DFT results

According to r2SCAN meta-GGA, ordered Mg0.5Zn0.5SnP2O8 (C2/m, #12) has a mean Mg–neighbor distance (6 nearest neighbors) of 2.125 Å and a mean Zn–neighbor distance (6 nearest neighbors) of 2.151 Å.
At the r²SCAN+rVV10 level, Ti2CSb(11-20) surface (R-3m, #166) (9.6 Å thick film) shows an average DOS within approximately ±0.2 eV of the Fermi level of 0.626 states/eV per atom.
At the r2SCAN meta-GGA level, SrPtIn intermetallic (Pnma, #62) shows an average DOS within approximately ±0.4 eV of the Fermi level of 0.497 states/eV per atom.
At the HSE06 hybrid DFT level, P-site Se (Se_P) in MnFe4B2P (Fmmm, #69) (1-in-4 replacement) (remark: doubtful: it includes the strain energy of another functional's geometry) shows a ΔE_sub of 1.86 eV.
At the WC level, Fe-site Co (Co_Fe) in iron gallium silicide (Fe3GaSi2) (P6/mmm, #191) (doped with 16.7% cobalt) shows an average DOS within approximately ±0.4 eV of the Fermi level of 0.661 states/eV per atom, a spin polarisation of the electronic states near the Fermi level of -54.11 %, a total magnetic moment per cell of 6.938 Bohr magnetons and a largest atomic spin magnetic moment of 1.454 Bohr magnetons.
At the DFT-LDA level, a (10-10) slab of SrAu2AgZn2 intermetallic (P-3m1, #164) (7.7 Å thick film) shows a work function Φ of 4.61 eV.
According to HSE06 hybrid DFT, ordered In0.25Al0.625Ga0.125Sb0.25As0.75 (Fmm2, #42) has a volumetric mass density of 4.556 g/cm3, a mean nearest-neighbour (NN) spacing of 2.520 Å, a lattice constant a of 8.336 Å, a b-axis lattice constant of 8.341 Å, a c-axis length of 23.64 Å and a mean Al–neighbor distance (4 nearest neighbors) of 2.529 Å.
According to BLYP, a (110) slab of cesium chromium fluoride (Cs2CrF6) (Fm-3m, #225) (6.3 Å thick film) has a CBM depth below vacuum of 5.22 eV.
According to HSEsol, yttrium scandium carbide (Y3Sc3C2) (C2, #5) has a calculated bandgap of 0.00 eV.
At the MACE-MPA-0 (machine-learned potential) level, Sc5AsSe5 (C2/m) shows a polycrystalline shear modulus in the Voigt-Reuss-Hill approximation of 45.53 GPa, an E_Hill of 109.9 GPa, a Poisson's ratio (Hill) of 0.207, a longitudinal wave velocity of the polycrystalline aggregate of 5.091 km s⁻¹, a polycrystalline transverse sound velocity of 3.095 km s⁻¹ and a Debye characteristic temperature from elastic data of 363.0 K.
At the SevenNet-0+D3(BJ) (machine-learned potential) level, YAlGeO5 (Pbam, #55) shows an E_form of -2.88 eV/atom.
According to DFT (PBEsol), Mo substituting for V in Ta6VRu (I4/mmm) (1 in 4) has a ΔE_sub of -0.54 eV.
According to r²SCAN+rVV10, a neutral missing Pt atom (v_Pt) in CoPt2Al4 intermetallic (R-3m, #166) (supercell size: 28 atoms) has an average DOS within approximately ±0.4 eV of the Fermi level of 0.242 states/eV per atom.
According to DFT (PBEsol), a neutral missing Zr atom (v_Zr) (11-fold site) in Zr5Zn2Sn intermetallic (Fmmm, #69) (supercell size: 32 atoms) has an average DOS within approximately ±0.4 eV of the Fermi level of 1.253 states/eV per atom.
According to DFT (PBEsol), the (100) surface of RuRhNi2 (I-4m2) (5.4 Å film) has a work function Φ of 5.06 eV.
According to r²SCAN+SOC, ytterbium platinum boride (YbPt2B) (P6222, #180) has an average DOS within approximately ±0.4 eV of the Fermi level of 2.724 states/eV per atom.
According to DFT (PBEsol), Cu-site Mn (Mn_Cu) in iridium rhodium copper silicide (IrRhCuSi) (F-43m, #216) (1-in-8 replacement) has an average DOS within approximately ±0.4 eV of the Fermi level of 0.409 states/eV per atom, a spin polarisation of the electronic states near the Fermi level of 8.59 %, a total magnetic moment per cell of 4.31 Bohr magnetons and a largest atomic spin magnetic moment of 3.421 Bohr magnetons.
At the DFT (PBEsol) level, a (100) film of Sr2Pd2Bi3 intermetallic (film thickness ~11 Å, plane indexed on the ordered lattice) shows an average DOS within approximately ±0.2 eV of the Fermi level of 0.319 states/eV per atom.
At the r2SCAN meta-GGA level, barium yttrium fluoride (BaYF5) (Immm, #71) shows a calculated bandgap of 7.04 eV.
According to rSCAN, Ga-site Si (Si_Ga) in gallium vanadate (GaVO4) (Pnc2, #30) (doped with 25% silicon) has a total magnetic moment per cell of 1 Bohr magnetons and a largest atomic spin magnetic moment of 0.895 Bohr magnetons.
According to r2SCAN meta-GGA, the (010) surface of BaCu2Se2 (Pnma) (8.3 Å film) has a CBM depth below vacuum of 2.54 eV.
According to DFT (PBEsol), a (110) slab of rhodium cobalt selenide (Rh2CoSe6) (C2/m, #12) (3.6 Å thick film) has a work function Φ of 4.85 eV.
According to DFT (PBEsol), a (100) slab of thorium chromium sulfide (ThCrS3) (Pnma, #62) (10.6 Å thick film) (remark: not the ground state) has a surface formation energy of 0.81 J m⁻².
At the r2SCAN meta-GGA level, C-site N (N_C) (site 4 of 4) in ordered TiTa0.5Nb0.5C2 (Pmm2, #25) (1-in-16 replacement) shows an average DOS within approximately ±0.4 eV of the Fermi level of 0.283 states/eV per atom.
According to DFT (PBEsol), a neutral Al vacancy (site 1 of 2) in Al4GeSiO10 (Amm2) (48-atom cell, from the pure elements) (remark: doubtful) has an E_f of 12.45 eV.
According to HSE06 hybrid DFT, a (10-10) slab of Nb2Mn3Al intermetallic (P63/mmc, #194) (12.5 Å thick film) has an average DOS within approximately ±0.2 eV of the Fermi level of 0.536 states/eV per atom, a spin polarisation of the electronic states near the Fermi level of -16.49 % and a largest atomic spin magnetic moment of 4.030 Bohr magnetons.
According to r2SCAN meta-GGA, a neutral Sn interstitial (Sn_i) in La12AlSn3 intermetallic (P4/mmm, #123) (32-site supercell, all Δμ = 0 relative to the elemental phases) has an E_f of 0.84 eV.
According to HSE06 hybrid DFT, a (10-10) film of titanium nickel arsenide (Ti6NiAs2) (thickness ≈ 12 Å, indices referred to the ordered cell, Hf substituted for the outermost Ti) has a calculated bandgap of 0.00 eV.
At the r2SCAN meta-GGA level, strontium palladium selenide (SrPdSe2) (Cmcm, #63) shows a lattice constant a of 7.037 Å, a b-axis lattice constant of 10.36 Å, a c-axis length of 5.768 Å, a volumetric mass density of 5.561 g/cm3, a mean nearest-neighbour (NN) spacing of 2.643 Å and a mean Pd–neighbor distance (4 nearest neighbors) of 2.492 Å.
According to optPBE-vdW, Ir2Cu2S3O3 (Cm, #8) (remark: doubtful: it includes the strain energy of another functional's geometry) has an E_form of -0.49 eV/atom.
At the HSEsol level, a sheet of HgHI (P1) (1 layer) (remark: doubtful) shows a reciprocal of the direction-averaged inverse hole effective mass of 3.071 m0.
According to HSE06 hybrid DFT, SnSi6C7 (R3, #146) (remark: doubtful: it includes the strain energy of another functional's geometry) has an E_form of -0.12 eV/atom.